Simulation summary

DFT-LDA predicts that a parallel bilayer of WSi2N4 in AbBcBbA AbBcBbA stacking (layers pressed together at 1 GPa, registry given from bottom to top, anions as capital letters) (remark: not checked against measurements) has an energy (enthalpy) relative to AbBcBbA BcCaCcB stacking of 67.34 meV per unit cell and an interlayer gap Δz between the interfacial atomic planes of 3.401 Å.